Calculated properties

In-Zn-O in the amorphous phase (In:Zn at. ratio 1:5), Zn atom (bonded to 3 O and 1 H; to 4 O without the defect; 1.88 Å from the defect) at an O vacancy holding one H (charge -1; as H on metal; the missing O was bonded to 4 Zn; nearest metals Zn at 1.9 Å, Zn at 1.9 Å, Zn at 2.0 Å, Zn at 2.5 Å and In at 3.0 Å) by DFT-r2SCAN (remark: not checked against measurements; a learned potential made the glass; it may ionize in a larger cell; metals trap two of the electrons, and in HSE06 such forms are almost never as stable as charge +1; without the cell's charged background, about 0.2 eV higher per unit of positive charge; with the core hole its sign may differ) → Zn 1s binding energy shift in the initial-state approximation, relative to the Zn mean in the pristine film 0.61 eV, ΔEB(Zn 1s, initial state) with respect to the same site in the defect-free cell 0.72 eV
In-Zn-O in the amorphous phase (In:Zn at. ratio 1:2), Zn atom (bonded to 4 O and 1 H; to 5 O without the defect; 1.91 Å from the defect) at an O vacancy holding two H (charge +2; as one H on metal and a hydroxyl; the missing O was bonded to 2 In and 2 Zn; nearest metals In at 2.1 Å, Zn at 2.1 Å, Zn at 2.4 Å, In at 2.8 Å and Zn at 3.0 Å) by DFT-r2SCAN (remark: not checked against measurements; a learned potential made the glass; without the cell's charged background, about 0.2 eV higher per unit of positive charge; with the core hole its sign may differ) → Zn 1s binding energy shift in the initial-state approximation, relative to the Zn mean in the pristine film 0.24 eV, ΔEB(Zn 1s, initial state) with respect to the same site in the defect-free cell 0.48 eV
Ga-Zn-O in the amorphous phase (Ga:Zn at. ratio 1:5), Zn atom (with a share of the trapped electrons; neighbours O at 1.94, 2.01 and 2.22 Å; nearest metal Zn at 2.32 Å; 2.02 Å from the defect) at an O vacancy holding one H (charge -1; as H on metal; the missing O was bonded to 5 Zn; nearest metals Zn at 2.0 Å, Zn at 2.0 Å, Zn at 2.2 Å, Zn at 2.4 Å and Zn at 2.5 Å) by DFT-r2SCAN (remark: not checked against measurements; a learned potential made the glass; it may ionize in a larger cell; metals trap two of the electrons, and in HSE06 such forms are almost never as stable as charge +1; without the cell's charged background, about 0.2 eV higher per unit of positive charge; with the core hole its sign may differ) → Zn 1s binding energy shift in the initial-state approximation, relative to the Zn mean in the pristine film 0.44 eV, ΔEB(Zn 1s, initial state) with respect to the same site in the defect-free cell 0.03 eV